{"compound": "NiCoSi", "space_group": "Pnma, #62", "method": "r2SCAN meta-GGA", "ρ [g/cm^3]": 7.58, "decomposition energy (negative if stable) [meV atom⁻¹]": 6, "cohesive energy of the solid [eV/atom]": 5.10, "D(EF) [per eV per atom]": 0.53}
{"compound": "Sc4GeSe3", "space_group": "I4/mmm, #139", "method": "r2SCAN meta-GGA", "spectral bandwidth of optical hyperbolicity [eV]": 0.00, "chroma C*": 1, "L* value": 65, "CIELAB red–green component": -1, "color coordinate b*": 0.0, "minimum principal-axis plasma energy ħω_p,min [eV]": 3.50}
{"compound": "Cu4SrSi", "space_group": "Cmmm, #65", "method": "phonons alone in r2SCAN, at 300 K", "conduction-electron mean free path at 300 K calculated with r2SCAN plus any correction for spin-orbit interaction [nm]": 8.0, "intrinsic (phonon-limited) resistivity ρ at 300 K [μΩ-cm]": 14.79}
{"compound": "Sr3IrO6", "space_group": "P21/c", "method": "Boltzmann equation in the hybrid HSE06", "relative coherence contribution to the lattice thermal conductivity at 300 K (BTE, HSE06) [%]": 19.00, "phonon ⟨Γ/ω⟩ at 300 K (HSE06, BTE) [%]": 3.80}
{"compound": "GaAuV6", "space_group": "Pm-3, #200", "method": "r2SCAN meta-GGA", "volume [Å³/atom]": 14.2}
{"compound": "SnK2Te3", "space_group": "Cmce, #64", "method": "Boltzmann equation in r2SCAN+rVV10", "fractional contribution of intermode tunnelling to κph at T = 300 K from the phonon Boltzmann equation in r2SCAN [%]": 15.00, "max-to-min anisotropy ratio of the phonon thermal conductivity at 300 K from r²SCAN BTE calculations": 1.33, "lattice thermal conductivity along the least conductive direction at 300 K (BTE, r2SCAN) [W/mK]": 0.53, "⟨Γ/ω⟩ (phonon BTE, r2SCAN, 300 K) [%]": 3.10, "average κ_lat (r2SCAN+vdW, 300 K) [W/mK]": 0.64}
{"compound": "NiBiSe", "space_group": "P2_13, #198", "method": "r2SCAN+rVV10", "modulus of elasticity in shear [GPa]": 49, "elastic modulus [GPa]": 125}
{"compound": "HgGd2O4", "space_group": "C2/m, #12", "method": "r2SCAN meta-GGA", "ΔHf [eV/atom]": -2.81}
{"compound": "Cd4HgTe5", "space_group": "R3m, #160", "method": "Boltzmann equation in r2SCAN+rVV10", "off-diagonal share of the phonon thermal conductivity at 300 K (r2SCAN including dispersion interactions) [%]": 8.50, "max-to-min anisotropy ratio of the phonon thermal conductivity at 300 K from r²SCAN BTE calculations": 1.48, "lattice thermal conductivity along the least conductive direction at 300 K (BTE, r2SCAN) [W/mK]": 0.99, "mean relative phonon linewidth at 300 K (dispersion-corrected r2SCAN) [%]": 4.7, "orientation-averaged phonon thermal conductivity at 300 K from r²SCAN Boltzmann transport calculations [W/mK]": 1.30}
{"compound": "V8N", "space_group": "P42/mnm", "system": "(001) surface", "method": "r2SCAN meta-GGA", "surface energy [J m-2]": 3.06}
{"compound": "CaRhBi2", "space_group": "Cmcm", "method": "r2SCAN meta-GGA", "ΔHf [eV/atom]": -0.44}
{"compound": "Nd2CoS", "space_group": "Cmcm", "method": "r2SCAN meta-GGA", "ρ [g/cm^3]": 6.53, "decomposition energy (negative if stable) [meV atom⁻¹]": 19, "D(EF) [per eV per atom]": 0.32}
{"compound": "stannite copper zinc silicon selenide", "method": "r2SCAN+rVV10", "net magnetic moment μ [μB/atom]": 0.00}
{"compound": "Cd5TeS4", "space_group": "I-4, #82", "method": "r2SCAN+rVV10", "K0 [GPa]": 58}
{"compound": "LiGeTe2", "space_group": "P-1, #2", "method": "r2SCAN meta-GGA", "ΔHf [eV/atom]": -0.50}
{"compound": "Cr2Ca5N7", "space_group": "P-1, #2", "method": "r2SCAN meta-GGA", "ion-clamped dielectric constant": 5.90, "lowest zone-center optical phonon frequency [cm^-1]": 108, "wavenumber of the highest vibrational mode at the Brillouin zone center with TO–LO splitting [cm^-1]": 917, "lowest polar transverse optical phonon frequency ωTO [cm^-1]": 108, "Δn(0)": 0.829}
{"compound": "SnCu2Y2", "space_group": "P4/mbm, #127", "method": "r2SCAN meta-GGA", "net magnetic moment μ [μB/atom]": 0.00}
{"compound": "AuBaO2", "space_group": "C2/m, #12", "method": "r2SCAN meta-GGA", "net magnetic moment μ [μB/atom]": 0.00}
{"compound": "Sc6MgRu5", "space_group": "Immm", "method": "isotropic Eliashberg theory in r2SCAN", "isotropic Eliashberg Tc [K]": 0.0}
{"compound": "Cu2Pt5Pd5", "space_group": "C2/m, #12", "method": "r2SCAN meta-GGA", "ΔHf [eV/atom]": -0.08}
{"compound": "PtCaP", "space_group": "P-6m2, #187", "method": "r2SCAN meta-GGA", "net magnetic moment μ [μB/atom]": 0.00}
{"compound": "Zn3CdSe4", "space_group": "I-42m, #121", "method": "r2SCAN meta-GGA", "ρ [g/cm^3]": 5.37, "decomposition energy (negative if stable) [meV atom⁻¹]": 8, "cohesive energy of the solid [eV/atom]": 2.77}
{"compound": "Mg3CuO4", "space_group": "Pm-3m, #221", "method": "r2SCANh", "remark": "the magnetic order is undecided", "maximum local magnetic moment [Bohr magnetons]": 0.62, "saturation magnetization [T]": 0.00, "energy change from FM to the most stable non-FM ordering [meV per magnetic atom]": -8}
{"compound": "Cu2MgIn2S5", "space_group": "C2221", "method": "HSE06 hybrid DFT", "theoretical Eg (direct) [eV]": 1.54}